Simulation summary

Hf2RuRh [Fm-3m], neutral Ru vacancy, 32-atom cell; HSE; N(E) within ~0.4 eV of E_F: 0.598 states/eV per atom
ErPt2 [Fd-3m], Zr substituting for Er, 1 in 8; HSE (remark: not the ground state; doubtful); N(E) within ~0.4 eV of E_F: 0.494 states/eV per atom; cell spin magnetic moment: 21.56 Bohr magnetons
Pd5AgSi [P4/mmm]; HSE; N(E) within ~0.4 eV of E_F: 0.273 states/eV per atom
Ba9In4N [P-1, No. 2], substitutional Bi impurity at the In site (Bi_In), 1 of 8 replaced; HSE; N(E) within ~0.4 eV of E_F: 0.788 states/eV per atom
FrCrN2 [Fd-3m], neutral Cr vacancy, 32-atom cell; r2SCAN+rVV10; N(E) within ~0.4 eV of E_F: 0.185 states/eV per atom
CaLaPd5As2 [P4/mmm]; r2SCAN+D3(BJ); N(E) within ~0.4 eV of E_F: 0.285 states/eV per atom
TaIr [Pmma, No. 51]; GGA-PBEsol; N(E) within ~0.4 eV of E_F: 0.760 states/eV per atom
TaNb3P4 [Cm], Zr substituting for Ta (site 2 of 2), 1 in 4; GGA-PBEsol (remark: doubtful: the average over energy may be far from the value at the Fermi level itself, and can even change the other way); N(E) within ~0.4 eV of E_F: 0.374 states/eV per atom